{"formula": "Pd5Au2Cu", "sg": "I4/mmm", "case": "neutral Cu vacancy, 32-atom cell, from the pure elements", "xc": "r2SCAN+SOC", "remark": "doubtful: it includes the strain energy of another functional's geometry", "formation energy [eV]": 1.18}
{"formula": "CrMn2Pt", "sg": "P4/mmm, #123", "case": "neutral Pt vacancy, 32-atom cell, from the pure elements", "xc": "PBEsol", "remark": "doubtful", "formation energy [eV]": 3.88}
{"formula": "Ba8RhPtAg2", "sg": "P2/m", "case": "neutral Rh-on-Ag antisite, 24-atom cell, from the pure elements", "xc": "PET-OMat-S (machine-learned potential)", "formation energy [eV]": 0.30}
{"formula": "Sc3Pt2Au", "sg": "P4/mmm, #123", "case": "neutral Pt vacancy, 24-atom cell, from the pure elements", "xc": "r2SCAN", "formation energy [eV]": 2.67}